DFT results

Zr(N(CH3)2) adsorbed on Si-terminated ZrSi2(021) (axes c < a < b)
functional: r²SCAN+rVV10//rev-vdW-DF2
remark: the same calculation in rev-vdW-DF2 missed its lab check
formation energy (against Zr(s), CH4(g), NH3(g) and H2(g)): 0.05 eV

adsorbed PO on Ni/Si-terminated NiSi(111)
functional: r²SCAN+rVV10//rev-vdW-DF2
remark: the same calculation in rev-vdW-DF2 missed its lab check
formation energy (against H2O(g), PH3(g) and H2(g)): -1.87 eV

chain-C6 adsorbed on Al/Ir-terminated IrAl(110), chain-C6: a chain of bare carbon atoms
functional: rev-vdW-DF2
remark: this method missed its lab check
formation energy (against CH4(g) and H2(g)): 11.46 eV

cyclo[C(CC)CCCCHCH] surface species on ruthenium (10-11)
functional: optB88-vdW//rev-vdW-DF2
remark: the same calculation in rev-vdW-DF2 missed its lab check
formation energy (against CH4(g) and H2(g)): 9.28 eV

V_O defect in the interface region of SiO2 on Si(001), 1.5 Å into a-SiO2 from interface 2, 2 Si neighbors (EF = E_VBM of Si, μ set by O2 molecules)
functional: hybrid DFT (HSE06)
remark: one site in one model; not checked against measurements
formation energy (charge 0): 5.22 eV

N_O in amorphous Ga-Zn oxide (Ga:Zn = 2:1), O position with first-shell Ga at 1.86, 1.92, 2.02 Å in the undefected host, EF at the CB minimum, (1/2)N2 and (1/2)O2 as energy references
functional: DD-PBE0
remark: a learned potential made the glass; not checked against measurements, and a related check on crystals missed; one site in one model; includes a lasting rearrangement of the glass
formation energy (charge +1): 6.82 eV

atomic Si adsorbed on Si-terminated tetragonal MoSi2(112) precovered with 16.9 Si per nm², cell cross-section 1.24 nm^2
functional: RPBE//rev-vdW-DF2
remark: the same calculation in rev-vdW-DF2 missed its lab check on clean surfaces; the surface itself rearranges; the layer rearranges into a lower form than its reference
formation energy (against SiH4(g) and H2(g)): 0.18 eV
change in adsorption energy from the clean surface (positive if weaker): 0.16 eV

interstitial H in amorphous In-Ga oxide (In:Ga = 2:1), mean over 14 sites with 2 In around the site, Fermi level at the conduction band minimum, against ½H2
functional: hybrid DFT (HSE06)
remark: a learned potential made the glass; not checked against measurements
formation energy (charge -1, counting only the hydride at -1): 1.26 eV

WF2 adsorbed on the Si-terminated (112) surface of tetragonal WSi2
functional: optB88-vdW//rev-vdW-DF2
remark: the same calculation in rev-vdW-DF2 missed its lab check; some starts fell apart, so it may be short-lived
formation energy (against W(s), HF(g) and H2(g)): -1.42 eV

Ir(C2H4) on Ir(111) with 3.9 preadsorbed CO per nm², cell cross-section 1.03 nm^2
functional: RPBE//rev-vdW-DF2
remark: the same calculation in rev-vdW-DF2 missed its lab check on clean surfaces
formation energy (against Ir(s), CH4(g) and H2(g)): 2.88 eV
change in adsorption energy from the clean surface (positive if weaker): 0.39 eV

interstitial Cl in amorphous In-Ga-Zn oxide (In:Ga:Zn = 2:1:1), at a site where it rests at charge -1 as a chloride ion, with Cl bonded to Zn at 2.53 Å, Ga at 2.58 Å, In at 2.68 Å, Fermi level at the conduction band minimum, against ½Cl2
functional: HISS
remark: a learned potential made the glass; not checked against measurements; one site in one model
formation energy (charge -1): -0.74 eV

cyclo[CH2CH2CH2CH2CH2CH] adsorbed on Al-terminated γ-TiAl(110)
functional: rev-vdW-DF2
remark: this method missed its lab check
formation energy (against CH4(g) and H2(g)): 4.21 eV